SevenNet-0 (machine-learned potential) gives Cd3ZnSe2Te2 (space group P3m1) (-3% uniaxial strain along [0001]) a volume of 31.1 Å³ per atom.
PBE gives Sr$_4$AlSbO$_8$ (space group C2/m) a lowest optical phonon at the zone centre (negative if imaginary) of 95.64 cm⁻¹.
PBE gives Hf$_5$Al$_2$C$_3$ (space group R$\bar{3}$m) (under uniaxial strain of -1.2% in the [11$\bar{2}$0] direction) a lattice constant c of 51.23 Å, a density of 10.33 g/cm³, a mean distance to the nearest neighbour of 2.403 Å, a shortest distance from Hf to its first shell of neighbours of 2.222 Å, a longest distance from Hf to its first shell of neighbours of 2.353 Å and a mean transverse strain of 0.231 %.
CHGNet 0.3.0 (machine-learned potential) gives PtPdNi2Si4 (space group Pm) (-1% biaxial strain in the (100) plane) a volume of 13.6 Å³ per atom.
r²SCAN gives CsAlMnO$_4$ (space group Imm2) a net magnetic moment of 0.43 μB per atom.
SevenNet-0+D3(BJ) (machine-learned potential) predicts that ScSb$_3$Se$_2$Te$_4$ (space group R3m) has a formation energy of -0.51 eV per atom.
PBEsol+D3(BJ) gives wurtzite AlAs (space group P63mc) an elastic Debye temperature of 372.0 K. Experiment gives AlAs (sphalerite, F-43m) a Debye temperature of 417 K.
PBEsol predicts that Pb2ZrTiO6 (space group P4mm) has a calculated smallest direct gap of 2.080 eV.